LDA gives VFe in Imma (remark: doubtful) a formation energy of -0.17 eV atom⁻¹.
PET-MAD-S 1.6 (machine-learned potential) gives In₄Ga₂N₃As₃ in P4̄m2 a formation energy of -0.09 eV atom⁻¹.